crystal, symmetry, case, method, remark, result, measured
VSnS2Se2, Pm, at 6 GPa, r2SCAN+D3(BJ), without LO-TO splitting, highest zone-center phonon 327 cm-1, -
Zr3TiS8, R-3m, -, rVV10, -, lowest optical phonon at the zone centre (negative if imaginary) 13.85 cm⁻¹, -
tetragonal CdSnSe2, "P4/mmm, no. 123", lattice parameters set to CdPbSe2 values, DFT-HSE06, without LO-TO splitting, highest zone-center phonon 104 cm-1, -
orthorhombic Bi3SbS4O4, "Amm2, no. 38", -, SOGGA, -, formation energy -0.86 eV/atom, -
MgCd3Hg2Te6, P3m1, +3.6% uniaxial strain along [1-100], MACE-MPA-0 (machine-learned potential), without LO-TO splitting, highest zone-center phonon 234 cm-1, -
Cd4HgS4Se, R3m, -, optB86b-vdW, doubtful: it includes the strain energy of another functional's geometry, formation energy -0.57 eV/atom, -
hexagonal Ag3Rh, "P6_3/mmc, no. 194", -, DFT-PBEsol, -, volume 15.9 Å³/atom, -
tetragonal Li2MgTiSe4, "I-4, no. 82", -, DFT-HSE06, -, volume 24.9 Å³/atom, -
BaSrAg2P2, P-3m1, -3.6% biaxial strain in the (0001) plane, DFT-HSE06, -, volume 23.4 Å³/atom, -
orthorhombic SnS2, "Pna2_1, no. 33", -, DFT-PBEsol, -, volume 27.3 Å³/atom, -
monoclinic LaInSe2, "P2_1, no. 4", -, DFT-r2SCAN, -, computed smallest direct gap 0.539 eV, -
rhombohedral MnNi3, "R-3m, no. 166", -, LDA (VWN), -, magnetic moment 1.12 μB/atom, "MnNi3 (Cu3Au type, Pm-3m): saturation moment per atom 1.1 μB (0 K, ordered state)"
rhombohedral Hf2V3Ag, "R-3m, no. 166", -, HSEsol+SOC, -, density of states within about 0.2 eV of the Fermi level 0.824 states/eV per atom, -
O1-NiO2, P-3m1, +4.5% shear strain between [11-20] and [0001], MACE-MPA-0+D3(BJ) (machine-learned potential), doubtful: it relaxed to a cell whose proportions differ from the given one's by over 8%, energy relative to the unstrained cell 3.206 meV/atom; shear stress 1.686 GPa, -
orthorhombic TiMoC, "Pmn2_1, no. 31", -, DFT-HSE06, -, computed band gap 0.00 eV, -
tetragonal HfTa2N, "P4/nmm, no. 129", 2 GPa, r2SCAN+D3(BJ), -, volume 14.8 Å³/atom, -